crystal; space group; system; method; remark; isotropic component of the aluminum-27 hyperfine interaction [MHz]; ²⁷Al anisotropic hyperfine constant b (A∥ = a + 2b) [MHz]
α-aluminum(III) oxide; No. 167; N_O–N_O pair, charge -1, spin 1/2, about C1 symmetry, nucleus: Al with 2 N at 1.84 to 1.99 Å and 4 O at 1.87 to 2.09 Å, 1.99 Å from the atom with the most spin; DD-PBE0 on HSE06 geometries; the isotropic part lacks core polarization; -34.2; 2.62